Calculated properties

Calculations on CH₃ adsorbed on Rh(111) with an O precoverage of 11.9 nm⁻² (surface cell area 1.01 nm²) with rev-vdW-DF2 yield a shortest bond from adsorbate C to surface Rh of 2.10 Å and a C-H bond length within the adsorbate of 1.10 Å.